First-principles data

Within r2SCAN, H in an interstitial position neighboring C on the Si site (H(i)–C(Si)) in β-silicon nitride (P6_3/m) (q = -1) is found to have a mean Bader charge per atom for 3 N atoms lying 1.5 Å from the defect center of -1.85 e, a mean Bader charge per atom for 2 Si atoms lying 2.7 Å from the defect center of 3.07 e, a net atomic charge from Bader analysis for one N atom 2.7 Å from the center of the defect of -2.31 e, a mean Bader charge per atom for 2 Si atoms lying 2.8 Å from the defect center of 3.08 e, a net atomic charge from Bader analysis for one N atom 2.9 Å from the center of the defect of -2.21 e and a mean Bader charge per atom for 2 Si atoms lying 3.0 Å from the defect center of 3.07 e.